At the r2SCAN with spin-orbit coupling level, AlIn₂K₃Te₆ [I4/mcm, no. 140] shows a Rashba contribution to the spin texture at the conduction band edge (r2SCAN) of 0.00 % and a valley splitting at the valence band maximum (r2SCAN) of 0.000 meV.

According to r2SCAN with spin-orbit coupling, BiPb₂TlCs₄F₁₂ [R3̄, no. 148] has a Rashba contribution to the spin texture at the conduction band edge (r2SCAN) of 0.00 % and a valley splitting at the valence band maximum (r2SCAN) of 0.000 meV.